tetragonal Ta5W4Cu (P4/mmm, tetragonal), (110)-oriented surface, 6.8-Å-thick slab; DFT (LDA) (remark: doubtful: it includes the strain energy of another functional's geometry); specific surface energy 3.37 J/m^2
tetragonal TiTaCo2Al4 (P4mm, tetragonal); r²SCAN+rVV10; electronic DOS in a window of about ±0.4 eV centered on the Fermi energy 0.615 states/eV per atom
rhombohedral Ni2CuAl4 (R3m, rhombohedral), (11-20)-oriented surface, 4.1-Å-thick slab; DFT-PBEsol; specific surface energy 1.59 J/m^2
rhombohedral Na2Mn3Cl8 (R-3m, rhombohedral), Br on the Cl site (3-fold site), substitution level 1/16; TASK; computed largest energy gap near the Fermi level 4.418 eV; computed highest occupied to lowest unoccupied eigenvalue gap 4.418 eV
rhombohedral La4Cs4Se3STe4 (R3m, rhombohedral); DFT-PBEsol; m_e* 0.55 m_e
tetragonal LaAg2Al2 (P4/nmm, tetragonal); r²SCAN+D3(BJ)-ATM; average volume per atom 21.1 Å^3/atom
tetragonal Sc2CoSi2 (P4/mbm, tetragonal), (100)-oriented surface, 12.2-Å-thick slab; DFT-r2SCAN; specific surface energy 1.84 J/m^2
tetragonal MgCu2SiSe4 (I-42m, tetragonal), (100)-oriented surface, 14.2-Å-thick slab; DFT-PBEsol; computed energy gap 0.95 eV